DFT results

With r2SCAN, we obtain for BNi2Zn in No. 12 a spectral reflectance R(λ) at 450 nm of 46 %, a spectral reflectance R(λ) at 550 nm of 48 %, a spectral reflectance R(λ) at 633 nm of 49 % and a spectral reflectance R(λ) at 650 nm of 50 %.
Calculations on CaAgSi in Imm2 with r2SCAN yield a spectral reflectance R(λ) at 450 nm of 51 %, a spectral reflectance R(λ) at 550 nm of 46 %, a spectral reflectance R(λ) at 633 nm of 42 % and a spectral reflectance R(λ) at 650 nm of 42 %.
Calculations on AuCu3-type GdSn3 with r2SCAN yield a spectral reflectance R(λ) at 450 nm of 69 %, a spectral reflectance R(λ) at 550 nm of 71 %, a spectral reflectance R(λ) at 633 nm of 71 % and a spectral reflectance R(λ) at 650 nm of 72 %.
Calculations on BaGeIrSn2 in No. 107 with r2SCAN yield a spectral reflectance R(λ) at 450 nm of 48 %, a spectral reflectance R(λ) at 550 nm of 50 %, a spectral reflectance R(λ) at 633 nm of 54 % and a spectral reflectance R(λ) at 650 nm of 55 %.
With r2SCAN, we obtain for Ga2Ni3Y in No. 189 a spectral reflectance R(λ) at 450 nm of 48 %, a spectral reflectance R(λ) at 550 nm of 54 %, a spectral reflectance R(λ) at 633 nm of 54 % and a spectral reflectance R(λ) at 650 nm of 54 %.
Calculations on BaPd2As2 in P4/mmm with r2SCAN yield a spectral reflectance R(λ) at 450 nm of 34 %, a spectral reflectance R(λ) at 550 nm of 38 %, a spectral reflectance R(λ) at 633 nm of 38 % and a spectral reflectance R(λ) at 650 nm of 38 %.
With r2SCAN, we obtain for AuCa2CuN in No. 11 a spectral reflectance R(λ) at 450 nm of 40 %, a spectral reflectance R(λ) at 550 nm of 39 %, a spectral reflectance R(λ) at 633 nm of 34 % and a spectral reflectance R(λ) at 650 nm of 34 %.
Calculations on FeP2RuY in No. 119 with r2SCAN yield a spectral reflectance R(λ) at 450 nm of 42 %, a spectral reflectance R(λ) at 550 nm of 45 %, a spectral reflectance R(λ) at 633 nm of 45 % and a spectral reflectance R(λ) at 650 nm of 46 %.
Calculations on La2PdRu in No. 38 with r2SCAN yield a spectral reflectance R(λ) at 450 nm of 48 %, a spectral reflectance R(λ) at 550 nm of 50 %, a spectral reflectance R(λ) at 633 nm of 56 % and a spectral reflectance R(λ) at 650 nm of 56 %.
With r2SCAN, we obtain for Hg3Y in No. 194 a spectral reflectance R(λ) at 450 nm of 58 %, a spectral reflectance R(λ) at 550 nm of 63 %, a spectral reflectance R(λ) at 633 nm of 70 % and a spectral reflectance R(λ) at 650 nm of 71 %.
Calculations on CuGa5LaNi in No. 44 with r2SCAN yield a spectral reflectance R(λ) at 450 nm of 57 %, a spectral reflectance R(λ) at 550 nm of 60 %, a spectral reflectance R(λ) at 633 nm of 62 % and a spectral reflectance R(λ) at 650 nm of 62 %.
With r2SCAN, we obtain for In2MgRh4Sc in No. 123 a spectral reflectance R(λ) at 450 nm of 49 %, a spectral reflectance R(λ) at 550 nm of 49 %, a spectral reflectance R(λ) at 633 nm of 56 % and a spectral reflectance R(λ) at 650 nm of 56 %.